Simulation summary

| formula | space group | method | remark | energy relative to the Cm order with 54% unlike pairs [meV/atom] |
|---|---|---|---|---|
| CaCu2SiSe3Te | Ama2 | DFT-LDA | doubtful: it includes the strain energy of another functional's geometry | 16.63 |